Compound  Case  Functional  Remark  Result
interstitial O in amorphous In-Zn oxide (In:Zn = 5:1)  at a site where it rests at charge 0 as a peroxide ion, with O bonded to In at 2.24 Å, In at 2.26 Å, In at 2.48 Å, and O bonded to Zn at 1.99 Å, In at 2.16 Å, In at 2.47 Å  HSE06 (relaxed in HSE06)  a learned potential made the glass; not checked against measurements, and a related check on crystals missed; one site in one model; a lower form of another sort isn't counted  effective electron–electron correlation energy U -0.81 eV
interstitial H near the interface between nitrided SiO2 and the polar faces of 4H-SiC  1.5 Å into the amorphous SiO2 from interface 1, the Si face, (0001), of 4H-SiC against nitrided SiO2, bonded to 1 C at charge +2, bonded to 1 C at charge -1  DFT-HSE06  one site in one model; includes a wider rearrangement of the stack; not converged with the cell's size; this method missed its lab check  effective Hubbard correlation energy U of the defect at charge +1 1.98 eV; effective Hubbard correlation energy U of the defect at charge 0 1.22 eV
self-trapped holes (a peroxide at charge +2) in amorphous In-Ga-Zn oxide (In:Ga:Zn = 10:1:1)  on atoms within a few Å of an O site at the top of the valence band, originally bonded to Zn at 1.91 Å, In at 2.09 Å, In at 2.11 Å  HISS  a learned potential made the glass; not checked against measurements, and a related check on crystals missed; a single hole may be bound too weakly; one site in one model; a lower form of another sort isn't counted  effective electron–electron correlation energy U -0.88 eV
O vacancy near the SiO2/Si3N4 interface  4.1 Å deep in the a-SiO2 layer measured from interface 2, bonded to 2 Si  DFT-r2SCAN  one site in one model; includes a wider rearrangement of the stack; not converged with the cell's size; the same calculation in HSE06 missed its lab check  effective Hubbard correlation energy U of the defect at charge -1 1.60 eV
N on O's site in amorphous InGaZnO4 (cooled at 270 K/ps)  at an O site originally bonded to Ga at 1.84 Å, Zn at 1.98 Å, Zn at 2.15 Å, In at 2.20 Å  DFT-HSE06  a learned potential made the glass; not checked against measurements, and a related check on crystals missed; a single hole may be bound too weakly; one site in one model  effective electron–electron correlation energy U 0.22 eV
H_i near the m-HfO2(001)/a-SiO2 interface  4.7 Å from interface 1 on the monoclinic HfO2 side, bound to 1 O in charge state +1 and 3 Hf in charge state -1  TASK  one site in one model; the H stays a proton, with its electrons on the stack's own atoms; the same calculation in HSE06 missed its lab check  effective Hubbard correlation energy U of the defect at charge 0 -3.06 eV
an interstitial O2 molecule in amorphous In-Ga oxide (In:Ga = 1:5)  at a site beside a void where it rests at charge 0 as a triplet O2 molecule, with O bonded to no metal, and O bonded to no metal  DFT-r2SCAN  a learned potential made the glass; not checked against measurements, and a related check on crystals missed; one site in one model  effective electron–electron correlation energy U 0.21 eV
nitrogen-on-oxygen substitutional defect in Ga2O3 (amorphous)  O site, first coordination shell in the undefected structure: 3 Ga at 1.86, 1.90, 1.92 Å  DFT-HSE06  a learned potential made the glass; not checked against measurements, and a related check on crystals missed; a single hole may be bound too weakly; one site in one model  effective electron–electron correlation energy U -0.24 eV